1. Co1 Mo1 [P4/mmm, tetragonal], (101) surface, t_film = 4.3 Å: AM05 (remark: doubtful: it includes the strain energy of another functional's geometry) surface energy σ 3.00 J/m^2
2. rutile tin dioxide [P4_2/mnm, tetragonal], (100) surface, t_film = 4.8 Å: MACE-MPA-0+D3(BJ) (machine-learned potential) surface energy σ 1.41 J/m^2
3. Al1 Mo1 Ti2 [Fm-3m, cubic], (110) surface, t_film = 4.4 Å: DFT-LDA surface energy σ 2.46 J/m^2
4. WMoSi4 [C2/m], (100) surface, 3.9 Å film: DFT (PBE) (remark: doubtful: it includes the strain energy of another functional's geometry) surface energy σ 2.37 J/m^2
5. Al4 As2 P1 Sb1 [P3m1, trigonal], (11-20) surface, t_film = 6.1 Å: r2SCAN meta-GGA surface energy σ 0.73 J/m^2
6. Mg2 S3 Se1 Zn2 [P3m1, trigonal], (11-20) surface, t_film = 5.9 Å: r2SCAN meta-GGA surface energy σ 0.57 J/m^2
7. As2 Fe2 Rb1 [I4/mmm, tetragonal], (101) surface, t_film = 7.2 Å: DFT (PBEsol) surface energy σ 0.97 J/m^2
8. C1 Ga2 O1 [P3m1, trigonal], (11-20) surface, t_film = 9.9 Å: PBEsol+D3(BJ) (remark: doubtful: it includes the strain energy of another functional's geometry) surface energy σ 1.58 J/m^2
9. Al1 In1 O3 [R3c, rhombohedral], (11-20) surface, t_film = 7.8 Å: DFT (PBE) surface energy σ 1.16 J/m^2
10. C2 W1 Zr1 [P-6m2, hexagonal], (11-20) surface, t_film = 7.7 Å: DFT (PBEsol) surface energy σ 3.62 J/m^2
11. Co3 Fe1 [P4/mmm, tetragonal], (110) surface, t_film = 3.5 Å: DFT (PBE) surface energy σ 2.39 J/m^2
12. Eu1 Ge1 N2 [P3m1, trigonal], (11-20) surface, t_film = 3.5 Å: DFT (PBEsol) surface energy σ 0.42 J/m^2
13. C14 HfAl2 [P6_3/mmc, hexagonal], (10-10) surface, t_film = 4.5 Å: PET-OMat-S (machine-learned potential) surface energy σ 1.59 J/m^2
14. C1 Cs1 N1 [Amm2, orthorhombic], (010) surface, t_film = 17.2 Å: MACE-MPA-0 (machine-learned potential) surface energy σ 0.18 J/m^2
15. CoPdGeSi [P4mm], (110) surface, 7.0 Å film: MACE-MPA-0 (machine-learned potential) surface energy σ 0.73 J/m^2
16. MoRuAl4 [Cmmm], (100) surface, 4.5 Å film: r2SCAN+rVV10 (remark: doubtful: it includes the strain energy of another functional's geometry) surface energy σ 1.98 J/m^2
17. Cd1 S2 Zn1 [P6_3mc, hexagonal], (10-10) surface, t_film = 3.5 Å: PW91 (remark: doubtful: it includes the strain energy of another functional's geometry) surface energy σ 0.34 J/m^2
18. B2 ScRh [Pm-3m], (110) surface, 9.0 Å film: DFT-LDA (remark: doubtful: it includes the strain energy of another functional's geometry) surface energy σ 1.90 J/m^2
19. Hf1 N3 Nb1 Ti1 [Imm2, orthorhombic], (010) surface, t_film = 8.7 Å: MACE-MPA-0 (machine-learned potential) surface energy σ 1.22 J/m^2
20. trigonal Te [P3121], (0001) surface, 4.0 Å film: r2SCAN meta-GGA surface energy σ 0.39 J/m^2
21. gamma-yttrium disilicate, (010) surface, t_film = 16.2 Å: DFT-LDA (remark: doubtful: it includes the strain energy of another functional's geometry) surface energy σ 1.29 J/m^2
22. Al2CS [R3m], (11-20) surface, 3.5 Å film: r2SCAN meta-GGA (remark: doubtful: it includes the strain energy of another functional's geometry) surface energy σ 0.76 J/m^2
23. dibarium silicide [Fm-3m, cubic], (111) surface, t_film = 18.5 Å: DFT (PBEsol) (remark: doubtful: it includes the strain energy of another functional's geometry) surface energy σ 0.38 J/m^2
24. Hg1 Mg1 Se2 [P3m1, trigonal], (11-20) surface, t_film = 8.5 Å: DFT-LDA surface energy σ 0.38 J/m^2